HSE06 predicts that Ge on Bi's site in rhombohedral Bi2Se3 (R-3m) (with the pure elements as reservoirs) (remark: not checked against measurements) has a formation energy with Fermi level in mid gap of 0.80 eV, a most stable charge with Fermi level in mid gap of -1 e, a formation energy with Fermi level at valence band top (charge +1) of 0.48 eV and a formation energy with Fermi level at valence band top (charge -1) of 1.22 eV. HSE06 ΔSCF on r²SCAN+rVV10 geometries gives a C atom (bonded to 3 H and C; C-C 1.52 Å) of intact adsorbed ZnEt2 on bare β-Si3N4(10-10) (coverage 0.76 per nm²) (remark: not checked against measurements; at best metastable, as a reacted form is lower) a core-level C 1s binding-energy shift (relative to C bonded to 3 H and C in gaseous ZnEt2) of -0.40 eV. HSE06 predicts that nitrogen on the oxygen site near the interface of SiO2 on polar-face Al0.25Ga0.75N (within amorphous SiO2, 1.3 Å from interface 1 (Al0.25Ga0.75N (0001), metal face, against SiO2), site bound to 1 Ga + 2 Si) (remark: one site in one model; shallow levels aren't counted) has a stable charge with the Fermi level at the VBM of Al0.25Ga0.75N of 1 e and a stable charge with the Fermi level at the CBM of Al0.25Ga0.75N of -1 e. r²SCAN+rVV10 predicts that the etch step (*Ge)2GeF2 + HCl(g) → (*Ge)GeClF2 + *GeH (HCl breaking the Ge-Ge back bond; once the site has reacted with 1 F2) on Ge(111) whose top-layer Ge atoms each carry one F (1.25 nm² slab cell) (remark: this method missed its lab check on barriers; an adsorbed atom starts beneath the surface; other bonds change too) has an activation barrier (from the adsorbed state) of 1.24 eV, a transition-state energy (relative to the separated reactants) of 0.98 eV, a reverse barrier of 1.04 eV and an overall barrier (largest rise from any state to a later one) of 1.24 eV. r²SCAN+rVV10 gives the 4-cation-layer rutile (P42/mnm) SnO2(110) slab in vacuum (2×1 surface unit cell, area 43 Å², NH3 adsorbed on both sides, 2 on each) (remark: not checked against measurements; sensitive to the arrangement of H; the k-mesh can miss a band edge) an ionisation energy (mean of both faces) of 5.60 eV, an electron affinity (mean of both faces) of 3.38 eV and a calculated band gap (counting any surface states) of 2.21 eV. DD-PBE0 on r²SCAN geometries predicts that an extra Co atom in hydrogenated amorphous silicon carbonitride (SiCN:H) with 21% H (charge +1, Fermi level at mid-gap, mean over cells' lowest sites) (remark: not checked against measurements; the glass is a bond-switching model; the guest binds to a flaw of the glass in some cells; the glass settled further in some cells) has a solution energy (against a free Co atom) of -2.77 eV. ωB97M-V/SMD//B3LYP-D4 predicts that the fourth transition state in the aqueous oxidation of the Ge-Si bond of Ge(OH)F2-SiH3 (a cluster model of SiGe) by H2O2 (3 further explicit waters, etchant at 1 mol/L, multistep oxidation; at this point: 2 H transfers) has an intrinsic atomic orbital charge on the central Ge of 1.00 e and an intrinsic atomic orbital charge on the leaving Si of 1.02 e. HSE06 on r²SCAN geometries predicts that an In atom (bonded to 5 O; 3.56 Å from the defect) at an O vacancy holding one H (charge +1; as H on metal; the missing O was bonded to 4 In; nearest metals In at 2.2 Å, In at 2.3 Å, In at 2.3 Å, In at 2.4 Å and In at 3.6 Å) in amorphous In-Ga oxide (In:Ga = 3:1) (remark: such values missed their lab check, which had only other elements; a learned potential made the glass) has a quadrupole coupling C_Q of ¹¹⁵In of -418 MHz. r²SCAN+rVV10 gives an anatase-phase TiO2/GeO2 superlattice with (001) interfaces (alternating layers 2 and 1 cation planes thick, mechanically free) (remark: not checked against measurements) an energy relative to 0.667 anatase TiO2 + 0.333 rutile GeO2 of 143.4 meV per formula unit. PBEsol ΔSCF on r²SCAN+rVV10 geometries predicts that a C atom (in C2H6N; bonded to 3 H and N; one of 2 alike) of reacted HfCp(NMe2)3 (split into C9H17FHfN2 (with F from the slab, with no bond to the surface) and C2H6N (on Si)) on silicon (100) surface in the 2×1 reconstruction with one fluorine atom bonded to each dimer atom (areal coverage of 0.85 per square nanometer) (remark: its lab check passed, but had no case like this; other products may be lower) has a core-level C 1s binding energy (from the vacuum level of the adsorbate-free surface, calibrated to one measured line) of 291.06 eV. HISS gives a single Si vacancy in the near-interface region of HfSiO4 on (001)-oriented Si (Si side of interface 1 (upper Si(001) face adjoining HfSiO4), depth 8.6 Å, site with 4 Si neighbors) (remark: one site in one model; one charge is only metastable; a nearby site is lower; a lower state of another sort isn't counted; the same calculation in HSE06 missed its lab check) a transition level above valence band of Si (+2/+1) of -0.12 eV. r2SCAN predicts that Sn on the Zn site in cubic ZnTe (lowest-energy structure taken separately for each charge) (remark: not checked against measurements) has a transition level above valence band (+1/0) of 0.79 eV, a pressure coefficient of the transition level's height above the valence band (+1/0) of 16 meV/GPa and a pressure coefficient of the transition level's depth below the conduction band (+1/0) of 85 meV/GPa.